Calculated properties

amorphous indium gallium zinc oxide with an atomic ratio of In:Ga:Zn = 1:1:4, O atom (neighbours Zn at 1.95 Å (which has 4 O), Zn at 1.98 Å (5 O), Zn at 2.03 Å (5 O), Zn at 2.12 Å (4 O); 2.5 Å from the defect) at interstitial H (charge 0; as H on metal; nearest metals Zn at 1.7 Å, Zn at 2.0 Å, Zn at 3.0 Å, Zn at 3.2 Å and In at 3.3 Å)
functional: r²SCAN
remark: a learned potential made the glass; the structure isn't a minimum in HSE06; this form is never the stable one in HSE06
net s spin on the atom (in its PAW sphere): 0.005 electrons
net p spin on the atom (in its PAW sphere): 0.144 electrons

the reaction MoI4(g) + 3 SiH3N(CH3)2(g) → MoSi2(s) + SiI4(g) + 3 HN(CH3)2(g) + 3 H2(g)
functional: ωB97M(2) with measured sublimation enthalpies and rev-vdW-DF2's formation energy of the solid
remark: the same calculation in ωB97M-V missed its lab check
reaction enthalpy at 298 K: -2.99 eV

amorphous gallium-zinc oxide (1:1 Ga:Zn), Zn atom (bonded to 5 O at 1.99 to 2.35 Å), quenched structure 1, no defects
functional: r2SCAN with semicore states
remark: such values missed their lab check; a learned potential made the glass
quadrupole coupling C_Q of ⁶⁷Zn: -14.9 MHz

bare Mo(110) surface, Cl atom (bonded to 3 Mo of the surface) of reacted AlMe2Cl (split into C2H6Al (on Mo) and Cl (on Mo)), surface coverage 0.89 nm⁻²
functional: RPBE ΔSCF on r2SCAN+rVV10 geometries
remark: not checked against measurements; other products may be lower
core-level Cl 2p3/2 binding-energy shift (relative to Cl bonded to Al in gaseous AlMe2Cl, after adding the adsorbate-free surface's work function): -1.38 eV